Simulation summary

According to MACE-MPA-0 (machine-learned potential), the (110) surface plane of tin disulfide (I$\bar{4}$2d) (8.7 Å thick film) has a surface energy of 0.4 J/m².
According to WC, the (11$\bar{2}$0) surface plane of GeSiCSn (R3m) (3.7 Å thick film) has an electron affinity of 4.0 eV.
At the LDA level, Hf$_3$W$_3$C$_5$N (P31m) shows a volume of 11 Å³ per atom.
According to PBEsol, the point defect Va$_{\mathrm{Pt}}^{0}$ in tetragonal diplatinum silicide (24 atoms/cell) has a density of states within about 0.4 eV of the Fermi level of 0.310 states/eV per atom.
According to PBE0, Mg$_2$CdCl$_6$ (P$\bar{3}$1m) has a theoretical band gap of 6.4 eV.
At the PBE level, a two-dimensional (2D) nanosheet of GeSSe shows a theoretical gap between filled and empty levels of 0.130 eV and a theoretical widest gap near the Fermi level of 0.515 eV.
According to r²SCAN, the (100) surface plane of Au$_5$CuSn$_6$ (C2/m) (13.2 Å thick film) (remark: doubtful: it includes the strain energy of another functional's geometry) has a surface energy of 0.7 J/m².
According to r²SCAN, the (111) surface plane of bcc tungsten (4.6 Å thick film) has a work function of 4.0 eV. As measured, the (111) surface of W (Im-3m) has a work function of 4.47 eV (single crystal, (111) face, clean surface).
At the PBEsol level, the point defect N$_{\mathrm{i}}^{0}$ in hafnium nitride (P6$_3$/mmc) (36 atoms/cell) shows a largest shift of a host atom of 0.657 Å.
At the PBE level, Hf$_3$Zr$_3$N$_4$O$_6$ (Cm) shows a static dielectric constant of 20.
At the PBEsol level, TiTaAl$_6$ (P4/mmm) shows a density of states within about 0.4 eV of the Fermi level of 0.305 states/eV per atom.
At the r²SCAN level, Nb substituting for W in TaWSi4 (C2/m) (25% Nb) shows a lattice constant a of 8.643 Å, a lattice constant b of 3.249 Å, a lattice constant c of 6.502 Å, a mean distance from the doped site to its 10 nearest neighbours of 2.663 Å and a change in volume per atom of 1.057 %.
At the PBE level, the (10$\bar{1}$0) surface plane of Be$_2$Cr (P6$_3$/mmc) (10.9 Å thick film) (remark: doubtful) shows a density of states within about 0.2 eV of the Fermi level of 0.468 states/eV per atom.
At the PBE level, SrMgSnZrO$_6$ (I$\bar{4}$) shows a mean electron effective mass of 0.38 electron masses.
At the HSE06 level, In2AlGaS6 (R3) (remark: doubtful: it includes the strain energy of another functional's geometry) shows an energy of mixing from InGaS3 and InAlS3 in the R3c structure of 1.549 meV/atom.
At the HSE06@PBE level, the (100) surface of Ga2AlAs2Sb (Imm2) (4.2 Å film) shows a theoretical band gap of 1.7 eV.
At the PET-OMat-S+D3(BJ) (machine-learned potential) level, a two-dimensional (2D) nanosheet of CuGaI$_4$ (C2/m) (thickness of 3 layers) shows a cleavage energy of 0.3 J/m².
At the r²SCAN level, the (001) surface of LiNbO3 (C2/c) (4.9 Å film) shows a surface energy of 1.7 J/m².
At the PBE level, the point defect Sb$_{\mathrm{As}}$ in lautite (CuAsS) (1 in every 8 substituted) shows a substitution energy of 0.1 eV.
According to WC, the (100) surface plane of Ga$_2$AlNP$_2$ (Imm2) (7.3 Å thick film) (remark: doubtful: it includes the strain energy of another functional's geometry) has a surface energy of 0.9 J/m².
According to MACE-MPA-0 (machine-learned potential), Al$_4$PAs$_2$Sb (Pmm2) has a shear modulus (Hill average) of 33.97 GPa, a Young's modulus (Hill average) of 88.52 GPa, a highest zone-centre vibration of the computed cell of 392.7 cm⁻¹, a Poisson's ratio (Hill average) of 0.303, a Vickers hardness (empirical estimate) of 5.129 GPa and a longitudinal speed of sound in a polycrystal of 5.813 km/s.
According to PBE, the (100) surface of monoclinic AlNbO4 (C2/m) (17.4 Å film) has an electron affinity of 4.6 eV.
At the LDA level, the point defect Nb$_{\mathrm{Ti}}$ in barium titanate (Pm$\bar{3}$m) (1 in every 8 substituted) shows a substitution energy of 0.7 eV.
At the r²SCAN level, RbNaO2 (Pmmn) shows a mean electron effective mass of 0.88 electron masses.
At the r²SCAN level, HfZrO4 (P21/c) shows a theoretical band gap of 4.2 eV.
At the PBE+D3(BJ) level, the point defect N$_{\mathrm{i}}^{0}$ in C15 CaAl$_2$ (Ca-rich environment, 24 atoms per supercell) (remark: doubtful: it includes the strain energy of another functional's geometry) shows a formation energy of -0.8 eV.
At the HSE06@PBE level, a two-dimensional (2D) nanosheet of Bi$_2$Sb$_2$S$_3$Te$_3$ (Cm) (thickness of 2 layers) shows an electron affinity of 4.5 eV.
At the LDA level, the point defect W$_{\mathrm{Nb}}$ in tetragonal perovskite potassium niobate (16.7% W-doped, under +2.25% (001) epitaxial strain) shows a lattice constant a of 4.036 Å, a lattice constant c of 3.917 Å, a mean distance from the doped site to its 6 nearest neighbours of 1.949 Å and a change in volume per atom of -0.461 %.
At the WC level, the (100) surface of Co2ZrSi2 (I4/mmm) (3.7 Å film) shows a density of states within about 0.2 eV of the Fermi level of 0.909 states/eV per atom.
At the LDA level, titanium dioxide(B) (C2/m) shows a theoretical smallest direct gap of 2.850 eV. Experimentally, TiO2 (anatase, I41/amd) has a smallest direct gap of 3.5 eV.
At the PBE level, the point defect Va$_{\mathrm{Ge}}^{0}$ (site 1 of 2) in ordered Ge$_{2.5}$Si$_{0.5}$N$_4$ (I$\bar{4}$) (28 atoms/cell) (remark: doubtful) shows a largest spin moment on one atom of 0.263 μB.
At the PBEsol level, Cs$_5$Sr$_2$Sb$_3$ (I4/mmm) shows a mean electron effective mass of 0.21 electron masses.